Calculated properties

Within PET-OMat-S (machine-learned potential), CaSi2 (P4332) (on the lattice of SrSi2) is found to have a Hill-averaged shear modulus GH of 14.66 GPa, an E_Hill of 39.47 GPa, a C11 of 52.61 GPa, a C12 of 37.85 GPa, a C44 of 23.14 GPa and a Voigt-Reuss-Hill Poisson ratio ν_VRH of 0.346.
Within GGA-PBEsol, LuAgV4O12 (P-1, #2) is found to have a Hill-averaged shear modulus GH of 22.82 GPa, an E_Hill of 56.26 GPa, a Voigt-Reuss-Hill Poisson ratio ν_VRH of 0.233, a longitudinal wave velocity of the polycrystalline aggregate of 3.913 km/s and a vt (polycrystal) of 2.310 km/s.
ScAsSe2Te (R3m, #160) was studied in PBE+D3(BJ), where its Hill-averaged shear modulus GH equals 32.18 GPa, its E_Hill equals 78.36 GPa, its C11 equals 99.40 GPa, its C12 equals 26.66 GPa and its C13 equals 25.97 GPa.
Within r2SCAN meta-GGA, Ni (Fd-3m, #227) (remark: doubtful) is found to have a Hill-averaged shear modulus GH of 89.69 GPa, an E_Hill of 232.2 GPa, a C11 of 287.4 GPa, a C12 of 139.0 GPa, a C44 of 101.8 GPa and a Voigt-Reuss-Hill Poisson ratio ν_VRH of 0.295. Experiment gives Ni (Fm-3m) a shear modulus of 75.8 GPa (293 K) and a Young's modulus of 207 GPa. Experiment gives Ni (phase not stated) a Poisson's ratio of 0.31 (298 K, typical handbook value, wrought metal).